Formula & Space group & Case & Method & Remark & Result \\
\hline
Si(001)-(2×1) with all other surface sites capped by Br & - & reaction SiHCl3(g) → SiHCl2* + Cl* (dissociative adsorption) at the two atoms of one dimer (bare Si and bare Si), surface cell area 2.36 nm² & transition-state theory on RPBE//r²SCAN+rVV10 & r2SCAN+rVV10 missed its lab check on barriers & log10 of the rate of crossing the barrier in s⁻¹ (from the gas at 1 Torr, per free site, 400 °C) -5.4; log10 of the rate of crossing the barrier in s⁻¹ (from the gas at 1 Torr, per free site, 600 °C) -3.9; log10 of the rate of crossing the barrier in s⁻¹ (from the gas at 1 Torr, per free site, 800 °C) -2.9; log10 of the rate of crossing the barrier in s⁻¹ (from the gas at 1 Torr, per free site, 1000 °C) -2.2 \\
HF on Al-terminated Al$_3$Ta(110) & - & - & optB88-vdW//rev-vdW-DF2 & the same calculation in rev-vdW-DF2 missed its lab check on binding energies & harmonic free energy of adsorption at 10 Pa (200 °C) 0.61 eV; harmonic free energy of adsorption at 10 Pa (300 °C) 0.79 eV; harmonic free energy of adsorption at 10 Pa (400 °C) 0.97 eV \\
one Br atom on free-standing monolayer h-BN with a four-atom hole (one N and its three neighbours) whose 6 rim atoms are replaced by O & - & at the transition state for passing through & HSE06-D3(BJ) on r²SCAN+rVV10 geometries & - & net spin moment 1 μB; computed gap between the filled and empty levels at Γ (in a periodic sheet of 68 atoms) 2.02 eV \\
free-standing ZrO$_2$ slab (parent phase: monoclinic P21/c, orientation: (100), cation layers: 6) & - & double-sided H$_2$O adsorption, 2 per side per 28 Å² cell & r²SCAN+rVV10 & not checked against measurements; sensitive to the arrangement of H & magnitude of the difference between its faces' vacuum levels 0.00 eV; change in ionisation energy from the bare film (from the bulk band edge, mean of both faces) -0.99 eV \\
Al$_2$Ti & Cmmm & 0.2 at.% Al excess, a < b & r²SCAN + dilute-defect thermodynamics & this method missed its lab check on diffusion in compounds & effective activation energy at 300 °C of diffusion by the Al vacancy, formation plus migration (along a) 3.30 eV; effective activation energy at 300 °C of diffusion by the Al interstitial, formation plus migration (along a) 3.52 eV \\
orthorhombic Hf0.5Zr0.5O2(100) on amorphous SiO2 & - & O atom (bonded to 2 Si at 1.60 to 1.61 Å with an angle of 131°; 4.4 Å from the defect's centre; 2.0 Å into the amorphous SiO2 from the interface) at an O vacancy (charge +2; 0.7 Å into the amorphous SiO2 from the interface) in a stack & PBEsol ΔSCF on HSE06 geometries & atoms' shifts narrowly missed their lab check; one small model of the interface; the alloy is an ordered stand-in; atoms move off their sites; includes this model's interface dipole; not converged with the cell's size & core-level O 1s binding-energy shift (relative to the mean line inside the orthorhombic Hf0.5Zr0.5O2 without the defect) 1.51 eV; initial-state part of the O 1s shift (relative to the mean line inside the orthorhombic Hf0.5Zr0.5O2 without the defect) 0.02 eV \\
clean Co(0001) & - & reaction [C2H5O]* + HfCl4 → Cl* + [C2H5O]HfCl3 at a full inhibitor layer of ethanol (bound by EtOH → C2H5O* + ½ H2; 5.4 per nm²), less one molecule per cell,, at a gas pressure of 10 Pa, in a 1.47 nm² simulation cell & transition-state theory on rev-vdW-DF2//r²SCAN+rVV10 & not checked against measurements; from a constrained structure, not a true saddle; other bonds change too; the reference layer relaxed to a lower form; the top may be a constrained point on the way into the layer; with estimated vibrations & log10 of the net rate per site in s⁻¹, ignoring competing reactions (150 °C) -1.7; log10 of the net rate per site in s⁻¹, ignoring competing reactions (250 °C) -1.2; log10 of the net rate per site in s⁻¹, ignoring competing reactions (350 °C) -0.9 \\
quartz (SiO$_2$) & P3$_2$21 & Nb substitutional on Si, charge -1, spin 1, about C2 symmetry, nucleus: Si with 4 O at 1.58 to 1.63 Å, 3.2 Å from the atom with the most spin, mean of 2 alike & HSE06 & - & net spin on the atom (in its Voronoi cell) 0.007 electrons; net s spin on the atom (in its PAW sphere) 0.002 electrons; net p spin on the atom (in its PAW sphere) 0.003 electrons; net d spin on the atom (in its PAW sphere) 0.002 electrons \\